* gas-phase reaction HfCl3(OH) → HfCl2(OH) + Cl: PBE0-D3(BJ) r(Hf-Cl), leaving ligand, reactant geometry 2.321 Å, total Wiberg-Mayer bond index to the leaving ligand 1.02, relaxed stretching force constant of the bond being broken 248 N/m, QTAIM charge of the leaving ligand in the reactant -0.63 e, electronic dissociation energy to frozen fragments 534 kJ mol⁻¹
* the gas-phase reaction HfCl3(NMe2) → HfCl2(NMe2) + Cl: PBE0-D3(BJ) r(Hf-Cl), leaving ligand, reactant geometry 2.333 Å, total Wiberg-Mayer bond index to the leaving ligand 0.98, relaxed stretching force constant of the bond being broken 235 N/m, QTAIM charge of the leaving ligand in the reactant -0.65 e, electronic dissociation energy to frozen fragments 538 kJ mol⁻¹
* gas-phase reaction HfCl2(NMe2)2 → HfCl(NMe2)2 + Cl: PBE0-D3(BJ) r(Hf-Cl), leaving ligand, reactant geometry 2.362 Å, total Wiberg-Mayer bond index to the leaving ligand 0.91, relaxed stretching force constant of the bond being broken 212 N/m, QTAIM charge of the leaving ligand in the reactant -0.69 e, electronic dissociation energy to frozen fragments 547 kJ mol⁻¹
* gas-phase reaction HfCl3(Me-amd) → HfCl2(Me-amd) + Cl, Me-amd: N,N'-dimethylacetamidinato: PBE0-D3(BJ) r(Hf-Cl), leaving ligand, reactant geometry 2.366 Å, total Wiberg-Mayer bond index to the leaving ligand 0.92, relaxed stretching force constant of the bond being broken 204 N/m, QTAIM charge of the leaving ligand in the reactant -0.67 e, electronic dissociation energy to frozen fragments 545 kJ mol⁻¹